Simulation summary

methylated amorphous SiO2 (a model of SiOCH), with 2.8 Si-CH3 and 1.4 OH per nm², reaction [CHO2]* + Ru(tmm)(CO)3 → [CHO2]Ru(tmm)(CO)2* + CO (Ru(tmm)(CO)3 = tricarbonyl(trimethylenemethane)ruthenium) at a full inhibitor layer of HCOOH (bound by HCOOH + OH* → CHO2* + H2O; 1.4 per nm²), 1.45 nm² cell by optB88-vdW//r2SCAN+rVV10 (remark: not checked against measurements; an unconfirmed saddle; one patch of a glass that a learned potential made; the slab may have a lower form) => transition-state energy (relative to the separated reactants) 1.19 eV, activation barrier (from the adsorbed state) 1.84 eV